DFT results

With ωB97M-V//ωB97X-D3(BJ), we obtain for ZrCl(NH2)2⁺ formation from gas-phase ZrCl2(NH2)2 (e⁻ + ZrCl2(NH2)2 → ZrCl(NH2)2⁺ + Cl + 2e⁻) (remark: not checked against measurements) a thermochemical threshold E_th(0 K) of 11.52 eV.
With ωB97M-V//ωB97X-D3(BJ), we obtain for dissociative electron ionisation of an isolated Ta(OH)2 molecule into Ta(OH)⁺, neutral OH and 2 outgoing electrons (remark: not checked against measurements; a ground state's spin is unsure) a thermochemical threshold E_th(0 K) of 12.81 eV.
With r²SCAN-D4//ωB97X-D3(BJ), we obtain for dissociative electron ionisation of an isolated WF5(SH) molecule into WF5⁺, neutral SH and 2 outgoing electrons (remark: not checked against measurements) a thermochemical threshold E_th(0 K) of 11.37 eV.
With r²SCAN-D4//ωB97X-D3(BJ), we obtain for the gas-phase dissociative ionization e⁻ + GeMe3(iPr) → GeMe2(iPr) + CH3⁺ + 2 e⁻ (remark: not checked against measurements) a thermochemical threshold E_th(0 K) of 13.31 eV.
Calculations on the gas-phase dissociative electron attachment e⁻ + c-C4H2F6 → C4H2F5⁻ (SMILES F[C]1CC(F)(F)C1(F)F) + F (parent molecule: 1,1,2,2,3,3-hexafluorocyclobutane) with ωB97M-V//ωB97X-D3(BJ) (remark: not checked against measurements) yield a thermochemical threshold E_th(0 K) of 3.28 eV.
Calculations on the dissociative (e,2e) ionization of gas-phase FeF2(CO)2 to CO⁺ and neutral FeF2(CO) with B2GP-PLYP-D3(BJ)//ωB97X-D3(BJ) (remark: not checked against measurements) yield a thermochemical threshold E_th(0 K) of 14.48 eV.
Calculations on B(NH2)2⁺ formation from gas-phase BH(NH2)2 (e⁻ + BH(NH2)2 → B(NH2)2⁺ + H + 2e⁻) with CCSD(T)//ωB97X-D3(BJ) (remark: not checked against measurements) yield a thermochemical threshold E_th(0 K) of 10.40 eV.
With PBE0-D3(BJ)//ωB97X-D3(BJ), we obtain for the gas-phase ion-pair formation e⁻ + Si2F6 → SiF3⁺ + SiF3⁻ + e⁻ (parent molecule: hexafluorodisilane) (remark: not checked against measurements) a thermochemical threshold E_th(0 K) of 10.48 eV.